Simulation summary

compound	case	theory	remark	removal energy (at the easiest site found, with any ligands taken from the surface) [eV]
clean Si0.5Ge0.5(100)-p(2×2) with asymmetric dimers after uptake of 19.6 O/nm²	removal of one surface atom as SiO(g), 1.23 nm² cell	HSE06//r2SCAN+rVV10	not checked against measurements; a rebuilt layer, which a real surface needn't reach; an upper bound; one random arrangement of the alloy	4.59
α-quartz SiO2(10-10) with 7.6 vicinal silanols per nm², after adsorbing 6.1 HF per nm²	removal of one surface atom as SiF4(g), 1.31 nm² cell	rev-vdW-DF2//r2SCAN+rVV10	not checked against measurements; an upper bound	2.44
(10-10) surface of GaN, capped with one NH2 per top-layer Ga and one H per top-layer N, after uptake of 6.1 HCl per nm²	removal of one surface atom as NH3(g), 0.99 nm² cell	rev-vdW-DF2//r2SCAN+rVV10	not checked against measurements; an upper bound	0.64
initially bare α-Al2O3(1-102), after adsorbing 8.2 HF per nm²	removal of one surface atom as H2O(g), 1.22 nm² cell	RPBE//r2SCAN+rVV10	not checked against measurements; an upper bound	1.77
initially bare Ru(10-10), after adsorbing 6.5 Cl per nm²	removal of one surface atom as RuCl3(g), 0.92 nm² cell	r2SCAN+rVV10	not checked against measurements; an upper bound; r2SCAN+rVV10's magnetism here may be an artefact	8.56
initially clean, unterminated 4H-SiC(11-20) after adsorbing 22.4 nm⁻² of F	removal of one surface atom as SiF4(g), 1.07 nm² cell	rev-vdW-DF2//r2SCAN+rVV10	not checked against measurements; a rebuilt layer, which a real surface needn't reach; an upper bound	2.18
β-Si3N4(0001) with 6.0 NH2 and 6.0 NH per nm², after adsorbing 1.3 HF per nm²	removal of one surface atom as NH3(g), 1.50 nm² cell	r2SCAN+rVV10	not checked against measurements; an upper bound	0.33
diamond(111), with one H on each top C atom, after adsorbing 18.3 O per nm²	removal of one surface atom as CO(g), 0.88 nm² cell	r2SCAN+rVV10	not checked against measurements; an upper bound	6.08